* Si in Fd-3m, in compression along [100], other stresses relaxed: RPBE (remark: not checked against measurements) ideal strength in compression (first peak of true stress vs. strain) 11.4 GPa, nominal compressive strain at the stress maximum 18 %
* SiGe (F-43m) with Tl replacing 3.12% of the Si atoms (7.3×10²⁰ cm⁻³), ordered alloy, neutral dopants in a periodic supercell, undoped r2SCAN lattice parameters, without SOC: HSE06 on r2SCAN geometries (remark: not checked against measurements) Ω_cell × rms hole–dopant matrix element M_kk′ for k and k′ 0.57 Å⁻¹ apart at 0.34 eV from the band edge 150 eV Å³
* aqueous cleavage of the Si-O bond of SiF3-OSO2OH (a cluster model of SiO2 in sulfuric acid) by H3PO4, 1 M etchant, 3 more waters treated explicitly, associative channel, distinct from the lowest-lying path found: ωB97M-V/SMD//B3LYP-D4 (remark: this method missed its lab check) effective activation Gibbs energy at 25 °C (maximum rise above the lowest preceding minimum, reactants included) 40.7 kJ mol⁻¹
* Al₃Pt₂ in P3̄m1, trigonal, platinum–aluminum divacancy: r2SCAN + transition-state theory with r2SCAN vibrations (remark: this method missed its lab check on diffusion in compounds; a lower path may exist) log10 of the defect diffusivity in the basal plane in cm²/s at 300 °C -16.4
* amorphous HfO₂ surface bearing 6.7 OH groups per nm², HfCl4 adsorbed on a full inhibitor layer of benzenethiol (bound by PhSH + OH* → C6H5S* + H2O; 4.2 per nm²), 1.19 nm² surface unit cell, gas-phase pressure of 10 Pa: transition-state theory on r2SCAN+rVV10 (remark: not checked against measurements; one patch of a glass that a learned potential made; with estimated vibrations) log10 of the equilibrium fractional coverage by the intact molecule at 250 °C, ignoring reactions -9.4
* Ce-alloyed polar Pca2₁ Hf₀.₅Zr₀.₅O₂ with Ce on 6.25% of cation sites, epitaxially strained to the (111) plane of the polar phase at -3% biaxial strain, in its own lowest-energy orientation, single Hf₁₅Zr₁₅Ce₂O₆₄ SQS: r2SCAN+rVV10 (remark: not checked against measurements) calculated band-gap energy (counting any defect levels) 2.51 eV
* tricarbonyl(2,3-dimethylbutadiene)ruthenium adsorbed on Mo(110), with half a layer of O in threefold hollows (2×1), coverage 0.89 per nm², intact: r2SCAN+rVV10 (remark: at best metastable, as a reacted form is lower in r2SCAN+rVV10) net atoms-in-molecules (Bader) charge on the adsorbate -1.27 e, change in work function on adsorption (ΔΦ) -0.95 eV
* reaction IrO₂I₂(g) + e⁻ → IrO₂I⁺(g) + I(g) + 2e⁻: PBE0-D3(BJ)//ωB97X-D3(BJ) (remark: not checked against measurements) 0 K thermochemical threshold energy 10.37 eV